HSE06 (relaxed in HSE06) predicts that interstitial O2 in an amorphous In–Ga–Zn oxide with atomic ratio In:Ga:Zn = 2:1:1 (next to a void, where at charge 0 it settles as molecular O2 in the triplet state, both O atoms lacking bonds to metal cations) (remark: a learned potential made the glass; not checked against measurements, and a related check on crystals missed; one site in one model) has an effective electron–electron correlation energy U of 0.46 eV.

HSE06 gives the molecular O2 interstitial defect in a-InGaZnO4 cooled at a rate of 3 K ps⁻¹ (mean of void-adjacent sites) (remark: a learned potential made the glass; not checked against measurements, and a related check on crystals missed) an effective electron–electron correlation energy U of 0.22 eV.

r²SCAN gives self-trapped holes (a peroxide at charge +2) in amorphous In-Ga-Zn oxide (In:Ga:Zn = 4:1:1) (on atoms within a few Å of an O site at the top of the valence band, originally bonded to Ga at 1.83 Å, Zn at 1.94 Å, Zn at 2.10 Å, In at 2.17 Å) (remark: a learned potential made the glass; not checked against measurements, and a related check on crystals missed; a single hole may be bound too weakly; one site in one model; includes a lasting rearrangement of the glass; a lower form of another sort isn't counted; the holes would rather be in the valence band) an effective electron–electron correlation energy U of -0.60 eV.

r²SCAN gives interstitial O in amorphous In-Ga-Zn oxide (In:Ga:Zn = 1:1:2) (at a site where it rests at charge 0 as a peroxide ion, with O bonded to Ga at 1.96 Å, Zn at 2.06 Å, and O bonded to Ga at 1.88 Å, Zn at 1.93 Å) (remark: a learned potential made the glass; not checked against measurements, and a related check on crystals missed; a single hole may be bound too weakly; one site in one model; the holes would rather be in the valence band) an effective electron–electron correlation energy U of 0.72 eV.

DD-PBE0 gives molecular O2 at an interstitial site in a-In-Ga-O (In:Ga atomic ratio 2:1) (mean of void-adjacent sites) (remark: a learned potential made the glass; not checked against measurements, and a related check on crystals missed) an effective electron–electron correlation energy U of 0.42 eV.

TASK predicts that interstitial H near Si3N4-covered polar faces of GaN (inside the a-Si3N4 film, 0.9 Å from its boundary with nitrogen-face GaN(000-1) (interface no. 2), bonding partners 1 N at net charge +1, 1 Si at net charge -1) (remark: one site in one model; the same calculation in HSE06 missed its lab check) has a disproportionation energy U_eff for 2 D^q → D^(q+1) + D^(q−1), q = 0 of -3.83 eV.

HSE06 (relaxed in HSE06) gives molecular O2 at an interstitial site in a-Ga-Zn-O (Ga:Zn atomic ratio 1:1) (adjacent to a void, where the charge 0 state is a triplet O2 molecule with one O bound to Zn (2.39 Å) and one bound to no metal) (remark: a learned potential made the glass; not checked against measurements, and a related check on crystals missed; one site in one model) an effective electron–electron correlation energy U of -0.22 eV.

HSE06 (relaxed in HSE06) predicts that one N atom replacing one O atom in amorphous In-Ga-Zn oxide (In:Ga:Zn atomic ratio 4:2:3) (O site originally coordinated by three In atoms at 2.05, 2.10 and 2.11 Å) (remark: a learned potential made the glass; not checked against measurements, and a related check on crystals missed; one site in one model) has an effective electron–electron correlation energy U of 0.94 eV.

HSE06 (relaxed in HSE06) gives the O-site N dopant in a-Ga2O3 (O site originally coordinated by three Ga atoms at 1.86, 1.89 and 1.96 Å) (remark: a learned potential made the glass; not checked against measurements, and a related check on crystals missed; one site in one model) an effective electron–electron correlation energy U of 0.35 eV.

r²SCAN gives oxygen vacancy near the a-HfO2/a-Al2O3 interface (4.2 Å from interface 2 in a-Al2O3, coordinated by 3 Al) (remark: one site in one model; a nearby site is lower; a lower state of another sort isn't counted; a lower structure may be missing; the same calculation in HSE06 missed its lab check) a disproportionation energy U_eff for 2 D^q → D^(q+1) + D^(q−1), q = +1 of -1.00 eV.

TASK predicts that a vacant O site near the interface of the Hf0.5Zr0.5O2/SiO2 stack on the (001) face of Si (0.8 Å into the amorphous SiO2 from interface 3, the second interface of SiO2 with Hf0.5Zr0.5O2, at a site bonded to 1 Hf + 1 Si + 1 Zr) (remark: one site in one model; the defect moves or rebonds away from this site; not converged with the cell's size; the same calculation in HSE06 missed its lab check) has a disproportionation energy U_eff for 2 D^q → D^(q+1) + D^(q−1), q = +1 of -1.18 eV.

r²SCAN gives self-trapped holes (a peroxide at charge +2) in amorphous In-Ga-Zn oxide (In:Ga:Zn = 3:1:1) (on atoms within a few Å of an O site at the top of the valence band, originally bonded to Zn at 1.87 Å, Ga at 1.92 Å, In at 2.03 Å) (remark: a learned potential made the glass; not checked against measurements, and a related check on crystals missed; a single hole may be bound too weakly; one site in one model; the holes would rather be in the valence band) an effective electron–electron correlation energy U of 0.17 eV.